Calculated properties

- tetragonal Zr2SiAsTe2 (P-4m2), under biaxial strain of +0.75% in the (001) plane: HSE06+D3(BJ) average volume per atom 21.0 Å³/atom
- epsilon-titanium monoxide: PBEsol+DMFT calculated bandgap energy 0.00 eV
- tetragonal BaWSe4 (I41/amd), under biaxial strain of -1% in the (001) plane: r2SCAN meta-GGA average volume per atom 36.0 Å³/atom
- orthorhombic Cu3S (Cmcm): HSE06 hybrid DFT (remark: doubtful: it relaxed to a cell whose proportions differ from the given one's by over 8%) calculated bandgap energy 0.00 eV